Computed values

tetragonal PrRu2Ge2 [I4/mmm, no. 139] by r2SCAN meta-GGA -> electronic DOS in a window of about ±0.4 eV centered on the Fermi energy 1.018 states/eV per atom, spin polarisation in the vicinity of the Fermi level 52.87 %, maximum local spin moment 2.187 μB
MnRh5Se8 [I-4m2], P substituting for Se (next to 4 Rh), 1 in 16 by DFT (PBEsol) -> electronic DOS in a window of about ±0.4 eV centered on the Fermi energy 0.492 states/eV per atom, spin polarisation in the vicinity of the Fermi level 3.70 %, total magnetic moment per cell 6.991 μB, maximum local spin moment 3.588 μB
PtAu$_{7}$ [Fm$\bar{3}$m] by HSE06 hybrid DFT -> electronic DOS in a window of about ±0.4 eV centered on the Fermi energy 0.212 states/eV per atom
MgPd$_{2}$Ga [P6$_{3}$/mmc], Sn at the Ga position, 1/8 substitution by optPBE-vdW -> electronic DOS in a window of about ±0.4 eV centered on the Fermi energy 0.398 states/eV per atom
B8 aluminum monophosphide, Sb at the P position, 1/18 substitution by mBEEF -> electronic DOS in a window of about ±0.4 eV centered on the Fermi energy 0.170 states/eV per atom
La$_{3}$TiSb$_{5}$ [P6$_{3}$/mcm] by HSE06 hybrid DFT -> electronic DOS in a window of about ±0.4 eV centered on the Fermi energy 0.243 states/eV per atom
Ti$_{7}$NbN$_{8}$ [R$\bar{3}$m], H at the N position (site 2 of 4), doped with 12.5% hydrogen by DFT (PBEsol) -> electronic DOS in a window of about ±0.4 eV centered on the Fermi energy 0.381 states/eV per atom
Ba$_{2}$Cu$_{4}$SnSb$_{3}$ [P$\bar{4}$m2], neutral Cu vacancy (site 1 of 3), 30 atoms per supercell by HSE06 hybrid DFT -> electronic DOS in a window of about ±0.4 eV centered on the Fermi energy 0.312 states/eV per atom
2H-niobium(IV) selenide, Cl at the Se position, 1/16 substitution by rMGGAC (remark: doubtful: the cells may differ in a second way, such as a distortion that only some of them made, so their differences needn't come from the stated change) -> electronic DOS in a window of about ±0.4 eV centered on the Fermi energy 0.564 states/eV per atom
quadruple perovskite BiMn$_{7}$O$_{12}$ [Cm] by r2SCAN meta-GGA -> electronic DOS in a window of about ±0.4 eV centered on the Fermi energy 0.157 states/eV per atom, spin polarisation in the vicinity of the Fermi level 99.92 %, maximum local spin moment 3.584 μB
TiNb$_{5}$W$_{2}$Co$_{4}$ [I4/mmm] by optB88-vdW -> electronic DOS in a window of about ±0.4 eV centered on the Fermi energy 1.080 states/eV per atom
Ag4Zn3 [I4/mmm], neutral Ag vacancy (site 1 of 2), 35-atom cell by optB88-vdW (remark: doubtful) -> electronic DOS in a window of about ±0.4 eV centered on the Fermi energy 0.284 states/eV per atom
ScRuNiZn [F$\bar{4}$3m] by HSE12s -> electronic DOS in a window of about ±0.4 eV centered on the Fermi energy 0.405 states/eV per atom
Nb$_{8}$AsP$_{7}$ [Amm2] by optPBE-vdW -> electronic DOS in a window of about ±0.4 eV centered on the Fermi energy 0.302 states/eV per atom
Zn3Ta2NbF18 [Immm] by r2SCAN meta-GGA (remark: doubtful: the average over energy may be far from the value at the Fermi level itself, and can even change the other way) -> electronic DOS in a window of about ±0.4 eV centered on the Fermi energy 1.016 states/eV per atom
Ni2HfGe2 [P4/nmm] by rev-vdW-DF2 -> electronic DOS in a window of about ±0.4 eV centered on the Fermi energy 0.469 states/eV per atom
FeAl$_{5}$ [I4/mcm] by HSE06 hybrid DFT -> electronic DOS in a window of about ±0.4 eV centered on the Fermi energy 0.432 states/eV per atom
TaPtCu4 [F-43m], Zn substituting for Cu, 1 in 16 by r²SCAN+rVV10 -> electronic DOS in a window of about ±0.4 eV centered on the Fermi energy 0.395 states/eV per atom
Hf2ZrRhAu2Al3 [Amm2] by r2SCAN meta-GGA -> electronic DOS in a window of about ±0.4 eV centered on the Fermi energy 0.476 states/eV per atom
MnNi$_{6}$Ga [P$\bar{6}$m2] by r2SCAN meta-GGA -> electronic DOS in a window of about ±0.4 eV centered on the Fermi energy 0.730 states/eV per atom, spin polarisation in the vicinity of the Fermi level -43.65 %, maximum local spin moment 3.684 μB
Nb4CoNi5Al2 [Amm2] by DFT (PBEsol) -> electronic DOS in a window of about ±0.4 eV centered on the Fermi energy 1.219 states/eV per atom, highest phonon frequency at q = 0 for the cell used in the calculation 436.1 1/cm
Y$_{2}$Pt$_{3}$AlGe$_{4}$ [P$\bar{4}$m2] by r2SCAN meta-GGA -> electronic DOS in a window of about ±0.4 eV centered on the Fermi energy 0.250 states/eV per atom
La$_{4}$Pd$_{3}$Rh [Cm] by DFT (PBEsol) -> electronic DOS in a window of about ±0.4 eV centered on the Fermi energy 0.677 states/eV per atom, G$_{VRH}$ 20.33 GPa, VRH-averaged elastic modulus E 56.05 GPa, highest phonon frequency at q = 0 for the cell used in the calculation 133.7 1/cm, energy of mixing ΔE$_{mix}$ (reference states: LaRh and LaPd, both in space group Cmcm) -10.40 meV atom⁻¹, polycrystalline Poisson's ratio ν (Hill average) 0.378
PdCrO$_{4}$ [I4$_{1}$md], Mo at the Cr position, 1/4 substitution by DFT (PBEsol) -> electronic DOS in a window of about ±0.4 eV centered on the Fermi energy 0.478 states/eV per atom, spin polarisation in the vicinity of the Fermi level 34.98 %, total magnetic moment per cell 6.434 μB, maximum local spin moment 1.720 μB
Ti$_{2}$BN [Cmcm] by HSE12 -> electronic DOS in a window of about ±0.4 eV centered on the Fermi energy 0.243 states/eV per atom
HfTaAl$_{4}$ [F$\bar{4}$3m] by optPBE-vdW -> electronic DOS in a window of about ±0.4 eV centered on the Fermi energy 0.469 states/eV per atom
Nb$_{12}$AlSi$_{5}$C$_{6}$ [P$\bar{6}$2m] by DFT (PBEsol) (remark: doubtful: the average over energy may be far from the value at the Fermi level itself, and can even change the other way) -> electronic DOS in a window of about ±0.4 eV centered on the Fermi energy 0.398 states/eV per atom
Mg$_{3}$RhAl$_{3}$Si$_{2}$ [P31m], neutral antisite Rh on the Si sublattice, 54 atoms per supercell by r2SCAN meta-GGA (remark: doubtful) -> electronic DOS in a window of about ±0.4 eV centered on the Fermi energy 0.300 states/eV per atom
MgV$_{2}$O$_{4}$ [I4$_{1}$/amd], Bi at the Mg position, 1/4 substitution by r²SCAN+D3(BJ) (remark: not the ground state) -> electronic DOS in a window of about ±0.4 eV centered on the Fermi energy 0.372 states/eV per atom, spin polarisation in the vicinity of the Fermi level 99.93 %, total magnetic moment per cell 17 μB, maximum local spin moment 1.810 μB
silver orthoarsenate [P$\bar{4}$3n], Al at the Ag position, doped with 16.7% aluminum by r²SCAN+D3(BJ) (remark: doubtful: the average over energy may be far from the value at the Fermi level itself, and can even change the other way) -> electronic DOS in a window of about ±0.4 eV centered on the Fermi energy 0.266 states/eV per atom
ScNbPd$_{6}$ [P4/mmm], Pt at the Pd position (next to 4 Nb and 8 Pd), 1/24 substitution by DFT (PBEsol) -> electronic DOS in a window of about ±0.4 eV centered on the Fermi energy 0.423 states/eV per atom
In2Te3 [R-3c] by OFR2 (remark: doubtful) -> electronic DOS in a window of about ±0.4 eV centered on the Fermi energy 0.320 states/eV per atom